DFT results

We ran HSE06 on the (101) Zr4PtGa surface in P4/mcc, No. 124 (8.4 Å thin film) (remark: doubtful: it includes the strain energy of another functional's geometry) and found that its surface formation energy is 1.77 J m-2.
When the (10-10) KFeMo2O8 surface in P-3m1, No. 164 (14.8 Å thin film) is calculated with LDA+U (remark: doubtful: it includes the strain energy of another functional's geometry), the surface formation energy is 2.07 J m-2.
When the (11-20) YNi4Ga2Al surface in R-3m, No. 166 (10.0 Å thin film) is calculated with HISS (remark: doubtful: it includes the strain energy of another functional's geometry), the surface formation energy is 1.67 J m-2.
We ran PBEsol on the (100) Al3PAs2 surface in Cmc21, No. 36 (11.9 Å thin film) and found that its surface formation energy is 0.76 J m-2.